DFT results

With ωB97M-V//r2SCAN+rVV10, we obtain for the reaction Si(nBu)(OH)3 → Si(nBu)(OH)2* + OH* (Si(nBu)(OH)3 = butyltrihydroxysilane) on a-HfO2 slab with 6.7 surface OH per nm² (1.19 nm² supercell) (remark: not checked against measurements; one patch of a glass that a learned potential made; other bonds change too) an energy of the adsorbed products relative to the separated reactants of -1.21 eV. Calculations on the aqueous cleavage of the In-O bond of [In(OH)3-OSi(OH)3]⁻ (a cluster model of a silicate of In) by HF2⁻ (3 further explicit waters, etchant at 1 mol/L, a path on which the metal first binds the new group) with LC-ωPBE-D3(BJ)/SMD//B3LYP-D4 (remark: this method missed its lab check; continuum solvation is poor at so high a charge; includes the metal's uptake of water; the metal may hold too few waters; forms with a further bridge, which can be much lower, were left out) yield a Gibbs energy ΔG at 25 °C of the third intermediate referenced to the separated reactants (uncleaved bond, new ligand other than water at the metal centre) of 0.4 kJ/mol, a free energy of the In–O bond-breaking transition state TS4 relative to the isolated reactants at 25 °C of 6.2 kJ/mol and a free energy of the product complex with respect to the isolated reactants at 25 °C of -11.7 kJ/mol. Calculations on the reaction Ru(EtCp)2 → C14H17Ru* + H* (by C-H scission, on the surface's metal atoms; Ru(EtCp)2 = bis(ethylcyclopentadienyl)ruthenium) at a full inhibitor layer of pivalic acid (bound by tBuCOOH → C5H9O2* + ½ H2; 3.9 per nm²) on bare TiN(100) (1.78 nm² cell) with rev-vdW-DF2//r2SCAN+rVV10 (remark: not checked against measurements; from a constrained structure, not a true saddle; its electronic state is in doubt; the reference layer relaxed to a lower form) yield a reaction barrier from the adsorbed state of 3.23 eV. With rev-vdW-DF2, we obtain for an adatom of Se on the Se face on free-standing monolayer MoSSe (Janus 2H) (remark: such values missed their lab check) an acceptor ionization energy (0/-1) of 1.80 eV, an E_CBM - E(0/-1) of -0.19 eV and a CTL (0/-1) w.r.t. vacuum of -4.06 eV.